Simulation summary

* Ta2Au (Fmmm): HSE06 density of states within about 0.2 eV of the Fermi level 0.476 states/eV per atom, mean Fermi velocity 6.176 10⁵ m/s
* BeHg3TeS3 (R3m): HSE06 calculated band gap 1.21 eV
* Ga2Te2S3 (C2/m): LDA volume 23.8 Å³/atom
* PbSn3Te2Se2 (Cmmm): MACE-MPA-0 (machine-learned potential) volume 31.1 Å³/atom
* Fr3CsPt2H4 (Amm2), under biaxial strain of +1.5% in the (100) plane: HSE06 calculated band gap 2.03 eV
* IrRu (I41/amd): HSE06 density of states within about 0.2 eV of the Fermi level 0.695 states/eV per atom, mean Fermi velocity 7.767 10⁵ m/s
* YNi2Al3 (P6/mmm), on the lattice of YPd2Al3: PBEsol lowest optical phonon at the zone centre (negative if imaginary) 107.6 cm⁻¹
* LaAuCuGa (R3m): MACE-MPA-0 (machine-learned potential) lowest optical phonon at the zone centre (negative if imaginary) 68.45 cm⁻¹
* ordered Sn0.6Si0.3Ge0.1 (R3m), under uniaxial strain of -0.5% in the [11-20] direction: r2SCAN calculated band gap 0.00 eV
* NbW3Se7Te (P3m1): r2SCAN+D3(BJ) lattice constant a 3.366 Å, lattice constant c 26.17 Å, density 8.568 g/cm³, mean distance to the nearest neighbour 2.562 Å
* ordered AlP0.5Sb0.5 (Pmc21), under biaxial strain of +0.5% in the (001) plane: r2SCAN energy relative to the unstrained cell 0.613 meV/atom, mean in-plane stress, positive in tension 0.792 GPa
* alpha-Bi2O3 (P21/c), under biaxial strain of +0.8% in the (001) plane: r2SCAN+D4 mean electronic relative permittivity 5.846, long-wavelength refractive index (mean over directions) 2.418; vs lab value: unstrained Bi2O3 (α (bismite), P21/c): refractive index 2.42 (at 589 nm)